| formula | space group | system | method | remark | result | experiment |
|---|---|---|---|---|---|---|
| In$_{2}$NiSn | P3m1, #156 | - | DFT-PBEsol | - | density of states within about 0.2 eV of the Fermi level 0.534 states/eV per atom | - |
| HfTi$_{2}$VN$_{4}$ | P2/m, #10 | - | DFT-PBE | - | density of states within about 0.2 eV of the Fermi level 0.429 states/eV per atom; spin polarisation near the Fermi level -4.90 %; largest spin moment on one atom 1.166 μB | - |
| InLiO | P4/mmm, #123 | -0.75% biaxial strain in the (001) plane | LDA+SOC | - | density of states within about 0.2 eV of the Fermi level 0.158 states/eV per atom; mean Fermi velocity 7.431 10⁵ m/s | - |
| AgCu$_{2}$In | F$\bar{4}$3m, #216 | at 6 GPa | WC | - | density of states within about 0.2 eV of the Fermi level 0.255 states/eV per atom; mean Fermi velocity 13.20 10⁵ m/s | - |
| cubic Laves phase SrRh$_{2}$ | - | - | RPBE | - | density of states within about 0.2 eV of the Fermi level 1.210 states/eV per atom | - |
| Sr2RuSnO6 | I4/m | uniaxial [110] strain of +1.5% | DFT-PBE | - | density of states within about 0.2 eV of the Fermi level 0.466 states/eV per atom; spin polarisation near the Fermi level -99.76 %; largest spin moment on one atom 1.349 μB | - |
| TaZrC | P3m1, #156 | on the lattice of TaVC | DFT (r2SCAN) | - | density of states within about 0.2 eV of the Fermi level 0.575 states/eV per atom; mean Fermi velocity 4.228 10⁵ m/s | - |
| TaNbCN | P4/mmm, #123 | +2.4% biaxial strain in the (100) plane, other dimensions held | DFT (r2SCAN) | - | density of states within about 0.2 eV of the Fermi level 0.406 states/eV per atom; mean Fermi velocity 8.358 10⁵ m/s; energy relative to the unstrained cell 28.15 meV/atom; mean in-plane stress, positive in tension 16.53 GPa | - |
| HfSi$_{4}$CGe$_{4}$ | R3m, #160 | at 5 GPa | AM05 | - | density of states within about 0.2 eV of the Fermi level 0.393 states/eV per atom | - |
| Li$_{2}$Ga | Cmcm, #63 | +1.5% biaxial strain in the (010) plane | DFT-PBEsol | - | density of states within about 0.2 eV of the Fermi level 0.245 states/eV per atom; energy relative to the unstrained cell 1.220 meV/atom; mean in-plane stress, positive in tension 0.888 GPa | - |
| TiTa$_{2}$NbC$_{4}$ | Cmmm, #65 | -1.6% biaxial strain in the (001) plane | DFT-PBE | - | density of states within about 0.2 eV of the Fermi level 0.319 states/eV per atom; energy relative to the unstrained cell 11.79 meV/atom; mean in-plane stress, positive in tension -10.91 GPa | - |
| PtPdGeSi | Pmc21 | - | LAK | - | density of states within about 0.2 eV of the Fermi level 0.235 states/eV per atom | - |
| NbMoN$_{2}$ | P$\bar{6}$m2, #187 | -2% biaxial strain in the (0001) plane | DFT-PBEsol | - | density of states within about 0.2 eV of the Fermi level 0.458 states/eV per atom; mean Fermi velocity 3.933 10⁵ m/s; energy relative to the unstrained cell 18.20 meV/atom; mean in-plane stress, positive in tension -14.56 GPa | - |
| ZnTiPt2 | Fm-3m | on the lattice of LiTiPt2 | DFT (r2SCAN) | - | density of states within about 0.2 eV of the Fermi level 0.600 states/eV per atom; mean Fermi velocity 5.042 10⁵ m/s | - |
| Zr$_{2}$PbO$_{3}$ | P$\bar{6}$m2, #187 | - | DFT (LDA) | - | density of states within about 0.2 eV of the Fermi level 0.504 states/eV per atom | - |
| WNb | Pm$\bar{3}$m, #221 | at 4 GPa | vdW-DF-cx | - | density of states within about 0.2 eV of the Fermi level 0.576 states/eV per atom; mean Fermi velocity 8.327 10⁵ m/s | - |
| ordered W$_{0.375}$Mo$_{0.625}$ | C2/m, #12 | +6.75% shear strain between [001] and [010] | DFT-PBEsol | - | density of states within about 0.2 eV of the Fermi level 0.561 states/eV per atom; energy relative to the unstrained cell 33.55 meV/atom; shear stress 10.03 GPa | - |
| L11 NiCu | R-3m | - | DFT-PBE | doubtful | density of states within about 0.2 eV of the Fermi level 0.901 states/eV per atom | - |
| HfCo$_{2}$ | Fd$\bar{3}$m, #227 | - | AM05 | - | density of states within about 0.2 eV of the Fermi level 1.347 states/eV per atom; spin polarisation near the Fermi level -4.06 %; largest spin moment on one atom 0.316 μB | - |
| Hf2CS2 | I4/mmm | - | DFT (r2SCAN) | doubtful | density of states within about 0.2 eV of the Fermi level 0.047 states/eV per atom | - |
| VCl$_{3}$ | R$\bar{3}$, #148 | at 6 GPa | PBE+D3(BJ) | - | density of states within about 0.2 eV of the Fermi level 0.762 states/eV per atom; spin polarisation near the Fermi level 100 %; largest spin moment on one atom 1.805 μB | - |
| FeB-type LaSi | - | - | DFT-PBEsol | - | density of states within about 0.2 eV of the Fermi level 0.894 states/eV per atom | - |
| WS$_{2}$ | P$\bar{3}$m1, #164 | - | PBE+D3(BJ) | - | density of states within about 0.2 eV of the Fermi level 0.390 states/eV per atom; shear modulus (Hill average) 41.21 GPa; Young's modulus (Hill average) 99.87 GPa; elastic constant C11 205.6 GPa; elastic constant C12 9.25 GPa; elastic constant C13 32.24 GPa | WS2 (P63/mmc): Young's modulus 302.4 GPa (monolayer) |
| TiC | P6$_{3}$/mmc, #194 | - | rVV10 | - | density of states within about 0.2 eV of the Fermi level 0.132 states/eV per atom | - |